Calculated properties

We ran LC-ωPBE-D3(BJ)/SMD//B3LYP-D4 on the aqueous cleavage of the Si-Si bond of SiH-Si at a corner of a ten-atom cage cut from silicon and capped with H, as on a (111) face (a cluster model of silicon) by NH2O⁻ (3 further explicit waters, etchant at 1 mol/L, associative path) (remark: this method missed its lab check) and found that its maximum Gibbs energy rise from the reactants or any minimum to a later transition state at 25 °C is 89.1 kJ mol⁻¹ and its log10 of the Eyring rate constant per bond (s⁻¹) at 25 °C and 1 M etchant is -2.8. When the point defect Co_Zn in zinc blende ZnS [#216] (total spin moment of 3 μB in the 0 charge state and 2 μB in the -1 charge state) is calculated with HISS (remark: such values missed their lab check), the spectral width of the emission at T = 0 K (e⁻ capture, initial q = 0) is 0.20 eV and the emission bandwidth at 0 K for hole capture by a center of charge -1 is 0.21 eV. When a Zn atom (bonded to 4 O; 2.48 Å from the defect) at interstitial H (charge -1; as H on metal; nearest metals Zn at 1.7 Å, Ga at 1.7 Å, Zn at 2.5 Å, Zn at 2.9 Å and Zn at 3.1 Å) in amorphous multicomponent oxide with In, Ga and Zn cations in a mole ratio of 1:3:6 is calculated with HSE06 on r2SCAN geometries (remark: such values missed their lab check; a learned potential made the glass; usually not the lowest form at this charge), the ⁶⁷Zn NMR quadrupolar coupling parameter C_Q is 20.0 MHz. When a nearest-neighbor Sc_Si–Fᵢ pair in 4H-SiC (4H polytype, charge +1, spin 1/2, on the quasi-cubic site of Si, about Cs symmetry, nucleus: Sc with 1 F at 1.88 Å, 4 C at 2.06 to 2.20 Å and 3 Si at 2.60 Å, part of the defect, 2.17 Å from the atom with the most spin) is calculated with HSE (remark: transition-metal guests' couplings missed their lab check), the A(⁴⁵Sc) principal value of smallest magnitude is -3.63 MHz, the ⁴⁵Sc A-tensor principal component of intermediate magnitude is 5.32 MHz, the principal ⁴⁵Sc hyperfine coupling constant (largest in magnitude) is 85.0 MHz and the core contribution to the ⁴⁵Sc Fermi contact term is -14.0 MHz. We ran DD-PBE0 on HSE06 geometries on a nearest-neighbor Mn_Ga–v_Ga pair in wurtzite GaN (charge 0, spin 5/2, about Cs symmetry, nucleus: Ga with 4 N at 1.93 to 1.95 Å, 3.16 Å from the atom with the most spin, mean of 2 alike) (remark: may be spin-contaminated) and found that its ⁶⁹Ga quadrupolar coupling constant C_Q is 14.4 MHz and its atomic spin population (Voronoi partitioning) is 0.014 electrons. We ran r2SCAN ΔSCF on a Ga atom (with a share of the trapped electrons; neighbours O at 1.87, 1.91 and 1.94 Å; nearest metal Ga at 2.47 Å; 1.45 Å from the defect) at an O vacancy (charge 0; the missing O was bonded to 3 Ga; nearest metals Ga at 1.4 Å, Ga at 1.7 Å, Ga at 2.1 Å, Ga at 3.1 Å and Ga at 3.6 Å) in a-InGaO (In:Ga = 1:5) (remark: not checked against measurements; a learned potential made the glass) and found that its gallium 2p core-level binding energy minus its mean value in the film without defects is -0.05 eV. When an O atom (bonded to 3 In and 1 Zn; 3.88 Å from the defect) at an O vacancy holding one H (charge -1; as H on metal; the missing O was bonded to 3 In and 1 Zn; nearest metals In at 1.8 Å, In at 2.1 Å, Zn at 2.2 Å, In at 2.3 Å and Ga at 3.2 Å) in amorphous multicomponent oxide with In, Ga and Zn cations in a mole ratio of 2:1:1 is calculated with LAK on r2SCAN geometries (remark: such values missed their lab check; a learned potential made the glass; it may ionize in a larger cell; metals trap two of the electrons, and in HSE06 such forms are almost never as stable as charge +1), the ¹⁷O quadrupolar coupling constant C_Q is 3.09 MHz. We ran r2SCAN on r2SCAN+rVV10 geometries on a Ti atom (in Cl3Ti; bonded to 3 Cl, and to O and F of the surface) of reacted TiCl4 (split into Cl3Ti (on F, O and Zn) and Cl (on Zn)) on fluorinated wurtzite ZnO(10-10), with 11.9 F per nm² (coverage 0.75 per nm²) (remark: the surface is metastable, as it has a lower form; other products may be lower; less sure, as electrons probably drifted into a level that the hole pulls down) and found that its Bader atomic charge q(Ti) in the core-hole final state, hole charge counted is 1.89 e and its adsorbate's uptake of Bader electrons in response to core ionisation (overstates the charge transfer) is 0.65. When the cleavage of the Ge–O bond by aqueous OH⁻ in the Ge(OH)₃-OGe(OH)₃ cluster model of GeO₂ (6 additional explicit water molecules, 1 M etchant, associative mechanism) is calculated with r2SCAN-D4/SMD//B3LYP-D4 (remark: this method missed its lab check), the maximum Gibbs energy rise from the reactants or any minimum to a later transition state at 25 °C is 23.0 kJ mol⁻¹ and the log10 of the Eyring rate constant per bond (s⁻¹) at 25 °C and 1 M etchant is 8.8. We ran DD-PBE0 on HSE06 geometries on the point defect Ni_Sn in rutile SnO₂ (charge +1, spin 1/2, about C2v symmetry, nucleus: Sn with 6 O at 2.02 to 2.30 Å, 2.3 Å from the atom with the most spin, mean of 2 alike) and found that its atomic spin population (Voronoi partitioning) is -0.005 electrons. When Nb on Zr's site next to Si on Zr's site in monoclinic ZrO2 [P21/c] (charge -1, spin 1, about C1 symmetry, nucleus: O with 1 Si at 1.69 Å, 1 Zr at 2.16 Å and 1 Nb at 2.26 Å, 2.26 Å from the atom with the most spin) is calculated with HSE, the integrated p spin density inside the atomic PAW sphere is 0.004 electrons. When acid-promoted Si-C bond cleavage of SiF₃-CH₂OH by H₃O⁺ in aqueous solution, a cluster model for as-deposited and plasma-treated low-k dielectrics (3 additional explicit water molecules, 1 M etchant, associative mechanism) is calculated with ωB97M-V/SMD//B3LYP-D4 (remark: this method missed its lab check; probably too high, as the hydronium must stay beside the bond), the reactant-complex free energy at 25 °C, referenced to the free reactants is 33.3 kJ mol⁻¹, the Gibbs activation energy ΔG‡ of TS1 measured from the separate reactants (2 H transfers with formation of the Si-O bond, 25 °C) is 65.6 kJ mol⁻¹, the relative Gibbs energy of the intermediate adduct (25 °C, separated reactants taken as zero) is 43.9 kJ mol⁻¹, the ΔG of TS2 relative to the separated reactants (Si–O formation, Si–C cleavage and H transfer, 25 °C) is 168.8 kJ mol⁻¹ and the ΔG_PC relative to isolated reactants (T = 25 °C) is -67.4 kJ mol⁻¹. We ran r²SCAN on a nearest-neighbor Be_Al–v_N pair in wurtzite AlN [#186] (total spin moment of 0 μB in the +2 charge state and 1 μB in the +1 charge state) (remark: such values missed their lab check) and found that its spectral width of the emission at T = 0 K (e⁻ capture, initial q = +2) is 0.54 eV. We ran r2SCAN+rVV10 on an isolated Hf adatom at the A-type step (square microfacet) of Pt(111) (remark: this method missed its lab check on barriers; the adatom is metastable, as it's lower once it enters or rearranges the surface; the slab's magnetism may be an artefact) and found that its terrace hopping barrier, upper terrace is 0.144 eV, its diffusion barrier for hopping along the lower step edge is 0.776 eV, its downhill hopping barrier across the step, from the upper edge is 1.131 eV, its Ehrlich–Schwoebel barrier for hopping (step-descent saddle energy minus terrace saddle energy) is 1.033 eV, its step-descent barrier by exchange, from the upper step edge is 0.032 eV and its ESB for descent by exchange (descent transition state relative to terrace transition state) is -0.066 eV. We ran ωB97M-V/C-PCM//B3LYP-D4 on H₃PO₄-mediated Ge–O bond scission in the GeO₂ model cluster Ge(OH)F₂-OGe(OH)₃ in water (3 additional explicit water molecules, 1 M etchant, associative mechanism) (remark: this method missed its lab check) and found that its ΔG(separated reactants → adduct Int4) at 25 °C is -15.5 kJ mol⁻¹. We ran LAK on r2SCAN geometries on an O atom (bonded to 1 Ga and 3 Zn; 3.72 Å from the defect) at interstitial H (charge +1; as a hydroxyl; nearest metals Ga at 2.4 Å, Ga at 2.4 Å, Ga at 2.6 Å, Ga at 2.9 Å and Ga at 2.9 Å) in amorphous Ga-Zn oxide (Ga:Zn = 2:1) (remark: such values missed their lab check; a learned potential made the glass; includes a lasting rearrangement of the glass) and found that its ¹⁷O quadrupolar coupling constant C_Q is -1.62 MHz.